{"formula": "Al–Au pair (neutral atoms, isolated)", "case": "lowest electronic state found, relative to the separate atoms", "xc": "scalar-relativistic ωB97M-V", "remark": "not checked against measurements", "interaction energy (1.2 Å apart) [eV]": 49.05, "interaction energy (1.3 Å apart) [eV]": 30.56, "interaction energy (1.4 Å apart) [eV]": 18.67, "interaction energy (1.5 Å apart) [eV]": 10.91, "interaction energy (1.6 Å apart) [eV]": 5.797, "interaction energy (1.8 Å apart) [eV]": 0.172}
{"formula": "InGaZnO4 in the amorphous state", "case": "O atom (bonded to 2 Ga and 1 Zn; 3.92 Å from the defect) at an O vacancy (charge 0; the missing O was bonded to 1 Ga and 3 Zn; nearest metals Zn at 1.7 Å, Zn at 1.8 Å, Ga at 1.8 Å, Zn at 2.6 Å and In at 3.4 Å)", "xc": "r2SCAN", "remark": "such values missed their lab check; a learned potential made the glass", "quadrupole coupling C_Q of ¹⁷O [MHz]": 3.51, "field-gradient asymmetry η": 0.69}
{"formula": "Mg substituting for Zn at the 180° domain wall on (11-20) in wurtzite ZnO", "case": "the armchair inversion boundary, charge 0, one defect per 116 Å² of wall", "xc": "r²SCAN+rVV10", "remark": "not checked against measurements", "binding energy to the wall (positive if they attract) [eV]": 0.014, "size of its energy difference between the two domains [eV]": 0.000}
{"formula": "wurtzite MgSe, 180° domain wall, (10-10) wall plane", "case": "the zigzag inversion boundary IDB*, at -3% biaxial strain across the polar axis", "xc": "r2SCAN", "remark": "not checked against measurements", "wall energy [mJ/m²]": 95.8, "barrier for the whole wall to move one step [mJ/m²]": 240.9, "change in polarization across the wall [μC/cm²]": 111.4}
{"formula": "H3PO4-mediated Si–N bond cleavage in the SiF3-NH2 cluster model of SiN_x in water", "case": "3 further explicit waters, etchant at 1 mol/L, associative path", "xc": "ωB97M-V/C-PCM//B3LYP-D4", "remark": "this method missed its lab check; in ωB97M-V/SMD it lies below a neighboring minimum, so is no barrier from that side", "Gibbs energy of the second transition state relative to the separated reactants (H transfer, 25 °C) [kJ/mol]": 17.0}
{"formula": "uncovered (0001) face of ruthenium", "case": "C atom (in C6H14NSi; bonded to H, N and 2 C; one of 2 alike) of reacted SiH3(NiPr2) (split into C6H14NSi (on Ru) and 3 × H (on Ru)), coverage 0.99 per nm²", "xc": "RPBE ΔSCF on r²SCAN+rVV10 geometries", "remark": "its lab check passed, but had no case like this; other products may be lower; the hole is probably overscreened in this small cell; a charge-transfer final state, so the main line may lie higher", "core-level C 1s binding energy (from the Fermi level, calibrated to one measured line) [eV]": 285.86}
{"formula": "the reaction TiCpCl* → TiCl* + (Cp)* on Si-terminated C54-TiSi2(111)", "xc": "optB88-vdW//rev-vdW-DF2", "remark": "this method puts whole depositions too far uphill; the surface itself rearranges", "reaction energy (each species adsorbed separately) [eV]": 0.55}
{"formula": "the gas-phase reaction [MnI2]2 → 2 MnI2", "xc": "a collision-limit estimate on ωB97M-V//PBE0-D3(BJ)", "remark": "not checked against measurements; spin-contaminated; a ground state's spin is unsure", "log10 of an upper bound on the high-pressure rate constant in s⁻¹ (200 °C)": 2.1, "log10 of an upper bound on the high-pressure rate constant in s⁻¹ (300 °C)": 4.9, "log10 of an upper bound on the high-pressure rate constant in s⁻¹ (400 °C)": 6.9}
{"formula": "K–Sn pair (neutral atoms, isolated)", "case": "lowest electronic state found, positive if the Sn end is positive", "xc": "scalar-relativistic r²SCAN", "dipole moment (0.6 Å apart) [D]": -2.62, "dipole moment (0.7 Å apart) [D]": -2.16, "dipole moment (0.8 Å apart) [D]": -1.71, "dipole moment (0.9 Å apart) [D]": -2.04, "dipole moment (1 Å apart) [D]": -4.95, "dipole moment (1.1 Å apart) [D]": -5.81}
{"formula": "amorphous In-Ga-Zn-O (In:Ga:Zn = 3:1:2)", "case": "Ga atom (bonded to 4 O; 2.68 Å from the defect) at an O vacancy holding two H (charge +2; as one H on metal and a hydroxyl; the missing O was bonded to 4 In; nearest metals In at 2.0 Å, In at 2.2 Å, In at 2.3 Å, In at 2.5 Å and Ga at 3.5 Å)", "xc": "LAK on r²SCAN geometries", "remark": "such values missed their lab check; a learned potential made the glass; includes a lasting rearrangement of the glass", "quadrupole coupling C_Q of ⁷¹Ga [MHz]": -14.7}
{"formula": "MoO(OH)I2 on Mo(111)", "xc": "optB88-vdW//rev-vdW-DF2", "remark": "the same calculation in rev-vdW-DF2 missed its lab check", "formation energy (against Mo(s), HI(g), H2O(g) and H2(g)) [eV]": -7.93}
{"formula": "Ba-substituted rutile TiO2 with interstitial hydrogen (8-f.u. supercell, 1 Ba_Ti, 2 H_i)", "case": "lowest arrangement found, stress-free, space group Cm, the ideal rutile cell's axes a ≤ b", "xc": "r²SCAN+rVV10", "remark": "not checked against measurements; the rutile cell is partly reconstructed", "lattice constant a [Å]": 4.914, "lattice constant b [Å]": 5.179, "lattice constant c [Å]": 2.991, "volume per formula unit [Å³]": 37.27, "largest deviation of a cell angle from 90° [degrees]": 11.7}